First-principles data

optB88-vdW//rev-vdW-DF2 predicts that CH$_2$C(CH$_2$)CH$_2$O on the (0001) surface of ruthenium (remark: the same calculation in rev-vdW-DF2 missed its lab check) has an energy of formation from CH$_4$(g), H$_2$O(g) and H$_2$(g) of 2.78 eV.
r2SCAN+rVV10//rev-vdW-DF2 predicts that RhCp(CO) adsorbed on Rh(111) (remark: the same calculation in rev-vdW-DF2 missed its lab check; the slab's lower magnetic state isn't used) has a formation energy taking Rh(s), CH$_4$(g), H$_2$O(g) and H$_2$(g) as the reference states of 6.28 eV.